First-principles data

Compound	Space group	System	Functional	Remark	Work function [eV]
SmNaTe2(11-20)	R-3m, no. 166	4.5 Å film	GGA-PBEsol	-	4.89
In2PdSr2	-	(001)-oriented film, about 11 Å thick (on the ordered crystal's own axes), with Al for the outermost In	TASK	-	2.55
InCuSc(11-20)	P6_3/mmc, no. 194	9.0 Å film	LDA	-	4.50
Hf4BiAsP2	P-6m2	(11-20) surface, 9.3 Å film	r²SCAN	-	4.02
Ta2PtS2Se4	-	Se-site P (PSe) (3-fold site) in a sheet, 8.33% P	GGA-PBEsol	doubtful	5.33
BiNb5(1 0 0)	Cmmm, no. 65	4.6 Å film	r2SCAN+SOC	-	4.27
YZr2N3	I4/mmm	(001) surface, 7.0 Å film	GGA-PBEsol	doubtful	2.63
GdB2 (gadolinium diboride)	-	(11-20)-oriented film, about 8 Å thick, with Y for the outermost Gd	GGA-PBEsol	-	3.07
Pt4BaSi4	-	(100)-oriented film, about 13 Å thick (on the ordered crystal's own axes), with Cu for the outermost Pt	GGA-PBEsol	-	4.11
Ni4Pd3Co(1 0 0)	I4/mmm, no. 139	7.4 Å film	HSE	doubtful: the cells may be in different spin or electronic states, so their differences needn't come from the stated change	4.46
Al4Cu3(11-20)	R-3m, no. 166	4.2 Å film	r²SCAN	-	4.50
CuNb2CS2(11-20)	P3m1, no. 156	8.3 Å film	GGA-PBEsol	-	4.60
NiHf3Ge2(1 0 0)	Pnma, no. 62	10.6 Å film	MVS	-	4.32
Zr3Hf2C2N3(0 0 1)	I4/mmm, no. 139	11.4 Å film	HSE	-	1.83
InAu3	-	(001)-oriented film, about 10 Å thick	HSE	doubtful	4.68
Ga3CuSc2(11-20)	P3m1, no. 156	10.5 Å film	GGA-PBEsol	-	4.26
Fe2GeSi(1 1 0)	P4/mmm, no. 123	3.9 Å film	LDA	-	4.74
ScTiGe4	Amm2	(010) surface, 5.6 Å film	r²SCAN	-	4.37
La2SbSe	-	(11-20)-oriented film, about 9 Å thick ({110} on the underlying cubic axes)	GGA-PBEsol	-	3.19
Cu9Ag(1 1 0)	P4/mmm, no. 123	5.5 Å film	LDA	-	4.74
Cu2Au7(10-10)	P-62m, no. 189	20.0 Å film	GGA-PBEsol	-	5.17
AuAgSb	F-43m	(110) surface, 18.2 Å film	MGGAC	-	5.02
TiCr2	-	(10-10) film, about 8 Å thick, with Mn for the outermost Cr	LDA	-	3.92
Ta3Al2C	P4132	(001) surface, 7.0 Å film	r²SCAN	-	4.03